Calculated properties

Within r2SCAN, Mg dopant on the Si lattice site at the Shockley partial with 90° between its line and Burgers vector in cubic Si in Fd-3m (Burgers vector 1/6⟨112⟩, line along ⟨110⟩, glide plane (111), core structure: glide set, with the double-period reconstruction, one defect per 15.4 Å of line) (remark: not checked against measurements) is found to have a transition level above the bulk valence band (0/-1, at the core) of 0.48 eV, a transition level above the bulk valence band (+1/0, in the bulk) of 0.08 eV, a transition level above the bulk valence band (0/-1, in the bulk) of 0.28 eV and a transition level above the bulk valence band (-1/-2, in the bulk) of 0.60 eV.
Within r2SCAN, the C vacancy at the threading edge (a-type) dislocation in hexagonal SiC in P6$_3$mc (4H polytype, Burgers vector 1/3⟨11-20⟩, line along [0001], glide plane (1-100), lowest core structure found, one defect per 10.1 Å of line) (remark: not checked against measurements) is found to have a transition level above the bulk valence band (+2/+1, in the bulk) of 1.20 eV, a transition level above the bulk valence band (+1/0, in the bulk) of 1.40 eV, a transition level above the bulk valence band (0/-1, in the bulk) of 2.29 eV and a transition level above the bulk valence band (-1/-2, in the bulk) of 2.35 eV.